{"compound": "alpha-AgSO4", "space_group": "C2/c", "method": "HSE06 hybrid DFT", "calculated E_g^dir [eV]": 1.95, "calculated band gap with SOC [eV]": 1.86}
{"compound": "Co2ScAl3O8", "space_group": "P2_1, #4", "method": "r²SCAN+U", "bulk modulus K [GPa]": 198}
{"compound": "Cs2Pd3Te4", "space_group": "Fmmm, #69", "system": "H interstitial defect (H_i)", "method": "the study of a defect (r²SCAN+rVV10, against HSE06's band edges, with one trapped carrier's self-interaction removed)", "defect formation energy for a midgap Fermi level, minimized over the allowed atomic chemical potentials [eV]": 1.69}
{"compound": "Mn2AlN3", "space_group": "Cm, #8", "method": "r²SCAN+rVV10", "atomic volume [Å^3/atom]": 9.8}
{"compound": "Fe2CoPt", "space_group": "P4/mmm, #123", "system": "neutral Fe vacancy (V_Fe), Fe-rich", "method": "r2SCAN meta-GGA", "defect formation enthalpy ΔH_f [eV]": 1.71}
{"compound": "HfGe2", "space_group": "I4_1/amd, #141", "method": "r2SCAN meta-GGA", "mass density [g/cc]": 10.07, "energy relative to competing phases [meV per atom]": -20, "cohesive energy [eV/atom]": 5.19, "density of states at the Fermi level [per eV per atom]": 0.27}
{"compound": "CdBeTe2", "space_group": "Pna21", "method": "r²SCAN+rVV10, without spin-orbit coupling, over all directions", "electron effective mass [m0]": 0.41}
{"compound": "AgAlO2", "space_group": "P6_3/mmc, #194", "method": "HSE06 hybrid DFT", "calculated electronic band gap [eV]": 2.88, "lab value": "AgAlO2 (β, cristobalite type): band gap 2.95 eV"}
{"compound": "CaMg2Mn2(CN2)5", "space_group": "P-1, #2", "method": "r²SCAN+rVV10, without spin-orbit coupling, averaged at 300 K, over all directions", "average effective mass of holes [m0]": 9.50}
{"compound": "ordered PbHf0.8Zr0.2O3 (10-17) surface", "space_group": "R3c, #161", "method": "r2SCAN meta-GGA", "remark": "may be polar", "surface energy γ [J m⁻²]": 1.19}
{"compound": "TaW2CoB3 (0 0 1) surface", "space_group": "Cmcm, #63", "method": "r2SCAN meta-GGA", "surface energy γ [J m⁻²]": 3.61}
{"compound": "Lu2Hf3Ta2O14", "space_group": "C2/m", "method": "HSE06 hybrid DFT", "calculated electronic band gap [eV]": 4.40}